Calculated properties

Task: estimate the r2SCAN result for CdInAlSe3Te in P1 (+1.2% uniaxial strain along [100]).
Answer: theoretical E_g 1.8 eV

Q: What does r2SCAN+D3(BJ) give for InAlCl6 in C2 (+1% biaxial strain parallel to (001), zero out-of-plane strain) (remark: without LO-TO splitting)?
A: The highest Γ-point phonon frequency is 369 1/cm.

Task: estimate the HSEsol result for Nb2Pd3 in Immm.
Answer: atomic volume 15 Å³ per atom

Task: estimate the PBEsol result for TiV2Au in F-43m.
Answer: electronic density of states near the Fermi level (within about 0.2 eV) 1.256 states/eV per atom, Fermi-surface average of v_F 2.196 10⁵ m/s, Hill shear modulus 42.92 GPa, polycrystalline Young's modulus (Hill) 119.4 GPa, elastic stiffness coefficient c11 240.0 GPa and elastic stiffness coefficient c12 154.8 GPa

Task: estimate the r2SCAN+rVV10 result for stannite Cu2CdSnTe4 (ε_[001] = -1.6%, uniaxial).
Answer: energy difference ΔE with respect to the unstrained lattice 0.829 meV atom⁻¹ and uniaxial stress (tension positive) -0.548 GPa

Q: What does PBEsol give for In5AlP4As2 in P3m1 (+2.4% biaxial strain in the (0001) plane, other dimensions held)?
A: The min. optical phonon freq. at Γ (imag. as negative) is 32.24 1/cm.

Task: estimate the LDA result for Al3BP3Sb in P3m1 (P = 4 GPa).
Answer: atomic volume 19 Å³ per atom

Task: estimate the PBEsol result for CsZnBiBr6 in P312.
Answer: elastic stiffness coefficient c33 14.26 GPa, elastic stiffness coefficient c44 5.17 GPa, isotropic Poisson ratio (VRH) 0.345, speed of sound (longitudinal, polycrystalline) 2.169 km s⁻¹, transverse sound velocity v_t of the polycrystalline aggregate 1.054 km s⁻¹ and Debye temperature derived from elastic moduli 104.3 K